First-principles data

[r²SCAN-D4/SMD//B3LYP-D4] the aqueous cleavage of the Sn-O bond of Sn(CH3)(OH)2-OSn(OH)2CH3 (a cluster model of a tin-oxo resist) by HF2⁻ with NH4⁺, 3 further explicit waters, etchant at 1 mol/L, its parts already together, a path on which the metal first binds the new group (remark: this method missed its lab check; the metal has fewer neighbors than in many solids, so may react far more easily than its film; the metal may hold too few waters; ωB97M-V's barriers on metals are below measured ones; forms with a further bridge, which can be much lower, were left out): Gibbs energy barrier at 25 °C (largest rise from the reactants or any minimum reached first) = 35.5 kJ/mol, log10 of the Eyring rate per bond in s⁻¹ (25 °C, 1 mol/L of preassociated etchant) = 6.6
[HSE06] polar orthorhombic (Pca21) Hf0.75Zr0.25O2 with Al on 6.25% of the cation sites and compensating vacancies on 1.56% of the O sites, zero pressure, one Hf23Zr7Al2O63 SQS (remark: not checked against measurements): Hill bulk modulus = 196 GPa, Hill shear modulus = 93 GPa
[HSE06 on r²SCAN geometries] amorphous Ga-Zn mixed oxide with a molar Ga-to-Zn ratio of 1:2, nearest metal to an H on metal at an O vacancy holding one H (charge +1) (remark: such values missed their lab check; a learned potential made the glass; some sites include a lasting rearrangement of the glass): size of the quadrupole coupling C_Q of ⁷¹Ga (highest of 16 sites where that is Ga) = 35.9 MHz, scatter (1σ) of the size of the quadrupole coupling C_Q of ⁷¹Ga (over 16 sites where that is Ga) = 7.7 MHz, size of the quadrupole coupling C_Q of ⁷¹Ga (mean over the 13 sites where it's bonded to 3 O and 1 H) = 17.5 MHz, size of the quadrupole coupling C_Q of ⁷¹Ga (mean over the 3 sites where it's bonded to 4 O and 1 H) = 18.6 MHz
[r2SCAN] GaN in P63mc, substitutional Li on the Ga site at a mixed-type threading dislocation with b = a + c, b = (1/3)⟨11-23⟩, u = [0001], gliding on (1-100), lowest-energy core of those found, linear defect density 1/(10.4 Å): distance from Li to its nearest atom (in the bulk, charge -2) = 2.04 Å, Löwdin charge of Li (in the bulk, charge -2) = 0.78 e
[r2SCAN] Mo2C in Pbcn, ζ-Fe2N structure, a < c < b, shear along [001] on (010), remaining stresses relaxed to zero (remark: past the first instability in r2SCAN): volume change (at 21% shear strain) = 1.5 %, volume change (at 21.9% shear strain) = 1.6 %
[rev-vdW-DF2//r²SCAN+rVV10] hydroxylated α-cristobalite SiO2(101) (4.9 OH/nm², single silanols), etch step (*O)2GeF2 + HF(g) + H2O(g) → (*O)GeF3 + *OH + H2O(g) (HF breaking the Ge-O back bond, with H2O as the proton's relay; once the site has reacted with 1 HF; Ge in place of the reacting Si atom), supercell cross-section 1.63 nm² (remark: not checked against measurements): co-adsorption energy of both molecules before reaction (negative if bound) = -1.44 eV, reaction energy (from the separated reactants to the separated products) = -0.30 eV, reaction energy (from the separated reactants to the adsorbed products, before desorption) = -0.90 eV, desorption energy of the gaseous product = 0.60 eV
[rev-vdW-DF2] reaction SiCH3* → CH3* + Si* on Mo/Si-terminated tetragonal MoSi2(110): C-Si distance in the transition state (breaking bond) = 2.33 Å, magnitude of the transition state's imaginary frequency (rigid slab) = 315 cm-1, net Bader charge on the adsorbate in the transition state = -0.12 e, zero-point correction to the forward barrier = -0.06 eV
[r²SCAN+rVV10] initially clean anatase TiO2(001) after adsorption of 7.0 HCl/nm², 1.28 nm^2 surface supercell (remark: a rebuilt layer, which a real surface needn't reach; the starting surface has a lower form): mean Bader charge (added H bonded to 1 O) = 0.64 e, mean H-O bond length (added H bonded to 1 O) = 0.978 Å